Calculated properties

Cs2Ni2RhS4 in Fmmm; r²SCAN+rVV10; average Cs Bader charge: 0.79 e; average Ni Bader charge: 0.51 e; average Rh Bader charge: 0.29 e; average S Bader charge: -0.72 e
Nb3V3Pt2 in Pmm2; r2SCAN meta-GGA; average Nb Bader charge: 0.74 e; average V Bader charge: 0.73 e; average Pt Bader charge: -2.20 e
Ba2InSbAs in P21/m; r²SCAN+rVV10; average Ba Bader charge: 1.29 e; average In Bader charge: 0.15 e; average Sb Bader charge: -1.26 e; average As Bader charge: -1.47 e
Ta<sub>2</sub>V<sub>4</sub>Au<sub>3</sub>C<sub>3</sub> in #15; r2SCAN meta-GGA; average Ta Bader charge: 1.68 e; average V Bader charge: 1.33 e; average Au Bader charge: -0.97 e; average C Bader charge: -1.92 e
Sr<sub>6</sub>GeN<sub>2</sub> in #12; r²SCAN+rVV10; average Sr Bader charge: 1.21 e; average Ge Bader charge: -2.65 e; average N Bader charge: -2.08 e
Ti6NbIr5 in Immm; r2SCAN meta-GGA; average Ti Bader charge: 1.45 e; average Nb Bader charge: -0.12 e; average Ir Bader charge: -1.72 e
Sc<sub>8</sub>Sn<sub>2</sub>Te in #12; r2SCAN meta-GGA; average Sc Bader charge: 0.85 e; average Sn Bader charge: -2.21 e; average Te Bader charge: -1.69 e
C<sub>7</sub>H<sub>3</sub>N<sub>2</sub>NaO<sub>6</sub> in #152; r²SCAN+rVV10; average Na Bader charge: 0.90 e; average C Bader charge: 0.35 e; average O Bader charge: -0.77 e; average N Bader charge: 0.38 e; average H Bader charge: 0.15 e
HfPt<sub>4</sub>Cu<sub>3</sub> in #139; r2SCAN meta-GGA; average Hf Bader charge: 1.95 e; average Pt Bader charge: -0.71 e; average Cu Bader charge: 0.29 e
BaZn(SeO<sub>4</sub>)<sub>2</sub> in #148; r2SCAN meta-GGA; average Ba Bader charge: 1.70 e; average Zn Bader charge: 1.48 e; average Se Bader charge: 2.94 e; average O Bader charge: -1.13 e
ZnRhF6 in P-31c; r2SCAN meta-GGA; average Zn Bader charge: 1.58 e; average Rh Bader charge: 2.05 e; average F Bader charge: -0.60 e
Y11Co4Al9 in Cmmm; r2SCAN meta-GGA; average Y Bader charge: 1.40 e; average Co Bader charge: -1.57 e; average Al Bader charge: -1.02 e
Ca<sub>2</sub>Cu in #62; r2SCAN meta-GGA; average Ca Bader charge: 1.19 e; average Cu Bader charge: -2.38 e
Mg<sub>5</sub>AuGa<sub>4</sub> in #123; r2SCAN meta-GGA; average Mg Bader charge: 1.57 e; average Au Bader charge: -1.90 e; average Ga Bader charge: -1.48 e
Mn<sub>2</sub>VTe<sub>4</sub> in #12; r2SCAN meta-GGA; average Mn Bader charge: 0.97 e; average V Bader charge: 1.11 e; average Te Bader charge: -0.76 e
La<sub>2</sub>YHfAs<sub>4</sub> in #10; r²SCAN+rVV10; average La Bader charge: 1.59 e; average Y Bader charge: 1.78 e; average Hf Bader charge: 1.84 e; average As Bader charge: -1.70 e